Q: What does HSE03 give for PdCu2Cd2 (R-3m)?
A: The average volume per atom is 16.1 Å³ per atom.

Task: estimate the r2SCAN result for hexagonal Nb-Au compound Nb4Au3 (P6/mmm, No. 191).
Answer: elastic constant C33 335.2 GPa, elastic constant C44 77.86 GPa, Poisson's ratio from the Hill-averaged bulk and shear moduli 0.338, speed of sound (longitudinal, polycrystalline) 4.713 km/s, polycrystalline transverse sound velocity 2.330 km/s and Debye temperature from elastic constants 298.0 K

Q: What does PBEsol+SOC give for tetragonal Co6SiSb (P4/mmm, No. 123)?
A: The calculated band gap is 0.00 eV.

Q: What does r2SCAN give for RuNiAl2 (P4/mmm)?
A: The average volume per atom is 12.6 Å³ per atom.

Task: estimate the HISS result for Mn2V3GaS8 (R-3m) (remark: not the ground state).
Answer: average volume per atom 19.2 Å³ per atom

Q: What does MACE-MPA-0 (machine-learned potential) give for rhombohedral scandium yttrium oxide ScYO3 (R-3, No. 148)?
A: The lowest ω_opt(Γ) (< 0 if imaginary) is 116.2 cm^-1.

Q: What does HSE06 give for zinc-blende BeSe (F-43m, No. 216) (-3% (111) biaxial strain)?
A: The calculated band gap is 3.21 eV.
In experiments on unstrained BeSe (F-43m), the band gap is 4.0 eV.

Task: estimate the LC-ωPBE result for stillwellite-type SrBPO5 (P3221, No. 154).
Answer: calculated band gap 13.19 eV

Task: estimate the PET-OMat-S (machine-learned potential) result for tetragonal V-Cu-Ga compound VCuGa2 (P4/mmm, No. 123).
Answer: modulus of rigidity (Hill average) 64.75 GPa, aggregate Young's modulus Y (VRH) 166.7 GPa, elastic constant C11 192.2 GPa, elastic constant C12 83.97 GPa, elastic constant C13 101.6 GPa and elastic constant C33 222.7 GPa

Q: What does PBEsol give for NbAu6Ag (C2/m) (-3.6% uniaxial strain along [001], other dimensions held)?
A: The density of states N(E) averaged over approximately EF ± 0.2 eV is 0.446 states/eV per atom, the strain energy is 15.51 meV per atom and the σ_uniaxial (tensile > 0) is -8.322 GPa.

Q: What does HSE06 give for monoclinic Sr2YBiO2Te3 (Cm, No. 8) (+2.4% (001) biaxial strain)?
A: The average volume per atom is 29.0 Å³ per atom.

Q: What does r2SCAN give for tetragonal Ti2Rh2Co2ZnAl (P-4m2, No. 115)?
A: The density of states N(E) averaged over approximately EF ± 0.4 eV is 0.586 states/eV per atom.

Q: What does PET-OMat-S (machine-learned potential) give for rhombohedral yttrium carbide Y3C (R-3m, No. 166)?
A: The formation energy per atom is -0.20 eV atom⁻¹.

Q: What does PBEsol give for cubic lanthanum indium carbide La6In2C (Fm-3m, No. 225) (pressurized to 3 GPa)?
A: The density of states N(E) averaged over approximately EF ± 0.2 eV is 0.886 states/eV per atom.

Task: estimate the r2SCAN result for rhombohedral W-Cu compound W6Cu7 (R-3m, No. 166) (uniaxial strain ε = +3% along [1-100]).
Answer: unit-cell parameter a 4.888 Å, lattice parameter c 25.76 Å, ρ_calc 14.81 g/cm³, mean distance to the closest neighbouring atom 2.474 Å, distance from tungsten to the closest atom in its first coordination shell 2.427 Å and maximum distance from W to its first-shell neighbors 3.111 Å

Q: What does r2SCAN give for hexagonal Hf4InC2Bi (P-6m2, No. 187) (in the Hf4InC2Sb lattice)?
A: The mean distance to the closest neighbouring atom is 2.470 Å and the average nearest-neighbor distance at the 12-coordinate Bi site is 3.203 Å.

Q: What does vdW-DF2 give for Ge5Si4C3 (Pm) (+5.4% shear strain between [001] and [010])?
A: The density of states N(E) averaged over approximately EF ± 0.4 eV is 0.070 states/eV per atom.

Task: estimate the r²SCAN+SOC result for tetragonal scandium rhodium zinc boride Sc2Rh4Zn2B (I4/mmm, No. 139).
Answer: average volume per atom 14.2 Å³ per atom

Task: estimate the PBE+U result for triclinic strontium chromium vanadium oxide SrCr2V2O8 (P1, No. 1).
Answer: average volume per atom 13.0 Å³ per atom

Task: estimate the r²SCAN+rVV10 result for tetragonal V-Cr-Al compound V3Cr2Al (P4/mmm, No. 123).
Answer: density of states N(E) averaged over approximately EF ± 0.2 eV 0.695 states/eV per atom

Q: What does r2SCAN give for monoclinic ordered Zr0.5Ti0.5N (C2/m, No. 12) (uniaxial strain ε = -4.5% along [100])?
A: The density of states N(E) averaged over approximately EF ± 0.2 eV is 0.372 states/eV per atom, the strain energy is 26.48 meV per atom and the σ_uniaxial (tensile > 0) is -16.88 GPa.

Task: estimate the MS-B86bl result for trigonal Co-Cu-In compound Co2Cu3In5 (P3m1, No. 156) (pressurized to 16 GPa).
Answer: density of states N(E) averaged over approximately EF ± 0.2 eV 0.473 states/eV per atom, spin polarisation of the electronic states near the Fermi level -20.04 % and highest spin moment of any atom 1.233 μ_B

Q: What does PBEsol give for rhombohedral CaFeSb2O6 (R3, No. 146) (remark: doubtful: the gap is so narrow that the bands may be crossed or inverted)?
A: The calculated band gap is 0.12 eV.

Q: What does r2SCAN give for orthorhombic chromium ruthenium phosphide CrRuP (Pnma, No. 62)?
A: The net spin moment is 0.00 μ_B/atom.